First-principles data

Task: estimate the r²SCAN+rVV10 result for a free-standing (0001) film of 6 cation layers cut from hexagonal (P-3m1) La2O3 (Miller indices w.r.t. a = 3.9, b = 3.9, c = 6.1 Å, 2 by 2 supercell, clean, 1 Y_La per 53 Å², dopants in the middle of the film) (remark: not checked against measurements).
Answer: mean change on doping in the bond vectors of cation layer 1 (counted from the surface, mean of both faces) 0.03 Å, mean change on doping in the bond vectors of cation layer 2 (counted from the surface, mean of both faces) 0.03 Å and mean change on doping in the bond vectors of cation layer 3 (counted from the surface, mean of both faces) 0.10 Å

Q: What does r²SCAN+rVV10 give for a free-standing Hf0.5Zr0.5O2 slab (parent phase: monoclinic P21/c, orientation: (111), cation layers: 6) (Sr-doped on Hf sites, 1 Sr and 1 O vacancy per 49 Å² cell, Hf and Zr alternating by plane, bare, dopants in the second cation layer) (remark: not checked against measurements)?
A: The mean change on doping in the bond vectors of cation layer 1 (counted from the face near the dopants) is 0.50 Å, the mean change on doping in the bond vectors of cation layer 2 (counted from the face near the dopants) is 0.41 Å, the mean change on doping in the bond vectors of cation layer 3 (counted from the face near the dopants) is 0.11 Å, the mean change on doping in the bond vectors of cation layer 4 (counted from the face near the dopants) is 0.05 Å, the mean change on doping in the bond vectors of cation layer 5 (counted from the face near the dopants) is 0.02 Å and the mean change on doping in the bond vectors of cation layer 6 (counted from the face near the dopants) is 0.01 Å.

Task: estimate the r²SCAN+rVV10 result for a free-standing HfO2 slab (parent phase: monoclinic P21/c, orientation: (001), cation layers: 6) (p(2×1), clean surfaces, 1 Zr on Hf sites per 53 Å², dopants in the central layers) (remark: not checked against measurements).
Answer: mean change on doping in the bond vectors of cation layer 1 (counted from the surface, mean of both faces) 0.00 Å, mean change on doping in the bond vectors of cation layer 2 (counted from the surface, mean of both faces) 0.01 Å and mean change on doping in the bond vectors of cation layer 3 (counted from the surface, mean of both faces) 0.01 Å

Q: What does r²SCAN+rVV10 give for an isolated slab with 6 metal-atom layers built from bulk P42/nmc Hf0.5Zr0.5O2 in the (101) orientation (3.6 × 3.6 × 5.2 Å indexing cell, Hf,Zr alternating planes, bare, 2 Y_Hf with 1 V_O per 45 Å² cell, dopants in the sub-surface cation layer) (remark: not checked against measurements)?
A: The mean change on doping in the bond vectors of cation layer 1 (counted from the face near the dopants) is 0.52 Å, the mean change on doping in the bond vectors of cation layer 2 (counted from the face near the dopants) is 0.32 Å, the mean change on doping in the bond vectors of cation layer 3 (counted from the face near the dopants) is 0.11 Å, the mean change on doping in the bond vectors of cation layer 4 (counted from the face near the dopants) is 0.06 Å, the mean change on doping in the bond vectors of cation layer 5 (counted from the face near the dopants) is 0.03 Å and the mean change on doping in the bond vectors of cation layer 6 (counted from the face near the dopants) is 0.02 Å.

Task: estimate the r²SCAN+rVV10 result for a free-standing Hf0.5Zr0.5O2 slab (parent phase: monoclinic P21/c, orientation: (-111), cation layers: 6) (Hf/Zr alternating plane by plane, clean surfaces, 1 substitutional Zn at Hf sites with 1 O vacancy in a 44 Å² lateral cell, dopants in the surface cation layer) (remark: not checked against measurements).
Answer: mean change on doping in the bond vectors of cation layer 1 (counted from the face near the dopants) 0.49 Å, mean change on doping in the bond vectors of cation layer 2 (counted from the face near the dopants) 0.10 Å, mean change on doping in the bond vectors of cation layer 3 (counted from the face near the dopants) 0.04 Å, mean change on doping in the bond vectors of cation layer 4 (counted from the face near the dopants) 0.02 Å, mean change on doping in the bond vectors of cation layer 5 (counted from the face near the dopants) 0.01 Å and mean change on doping in the bond vectors of cation layer 6 (counted from the face near the dopants) 0.01 Å

Task: estimate the r²SCAN+rVV10 result for a free-standing Hf0.5Zr0.5O2 slab (parent phase: monoclinic P21/c, orientation: (-111), cation layers: 6) (Hf/Zr alternating plane by plane, clean surfaces, 2 substitutional Nd at Hf sites with 1 O vacancy in a 44 Å² lateral cell, dopants in the surface cation layer) (remark: not checked against measurements).
Answer: mean change on doping in the bond vectors of cation layer 1 (counted from the face near the dopants) 0.52 Å, mean change on doping in the bond vectors of cation layer 2 (counted from the face near the dopants) 0.08 Å, mean change on doping in the bond vectors of cation layer 3 (counted from the face near the dopants) 0.02 Å, mean change on doping in the bond vectors of cation layer 4 (counted from the face near the dopants) 0.01 Å, mean change on doping in the bond vectors of cation layer 5 (counted from the face near the dopants) 0.00 Å and mean change on doping in the bond vectors of cation layer 6 (counted from the face near the dopants) 0.00 Å

Q: What does r²SCAN+rVV10 give for an unsupported (111) nanosheet comprising 6 cationic layers of orthorhombic Pca21-HfO2 (polar direction [001], 1×2 periodicity, 2 each of OH⁻/H⁺ adsorbed on the positive/negative surface, 2 Hf-site La and 1 V_O, all per 90 Å² cell, dopants in the film's center) (remark: not checked against measurements)?
A: The mean change on doping in the bond vectors of cation layer 1 (counted from the polarization's positive face) is 0.21 Å, the mean change on doping in the bond vectors of cation layer 2 (counted from the polarization's positive face) is 0.32 Å, the mean change on doping in the bond vectors of cation layer 3 (counted from the polarization's positive face) is 0.34 Å, the mean change on doping in the bond vectors of cation layer 4 (counted from the polarization's positive face) is 0.08 Å, the mean change on doping in the bond vectors of cation layer 5 (counted from the polarization's positive face) is 0.02 Å and the mean change on doping in the bond vectors of cation layer 6 (counted from the polarization's positive face) is 0.01 Å.

Q: What does r²SCAN+rVV10 give for an unsupported (010) nanosheet comprising 6 cationic layers of orthorhombic Pca21-ZrO2 (clean 2×1 slab, polar direction c, 1 V_O and 2 substitutional Al on Zr sites per 54 Å² cell, dopants in cation layer 1 (surface)) (remark: not checked against measurements)?
A: The mean change on doping in the bond vectors of cation layer 1 (counted from the face near the dopants) is 0.59 Å, the mean change on doping in the bond vectors of cation layer 2 (counted from the face near the dopants) is 0.44 Å, the mean change on doping in the bond vectors of cation layer 3 (counted from the face near the dopants) is 0.33 Å, the mean change on doping in the bond vectors of cation layer 4 (counted from the face near the dopants) is 0.18 Å, the mean change on doping in the bond vectors of cation layer 5 (counted from the face near the dopants) is 0.05 Å and the mean change on doping in the bond vectors of cation layer 6 (counted from the face near the dopants) is 0.02 Å.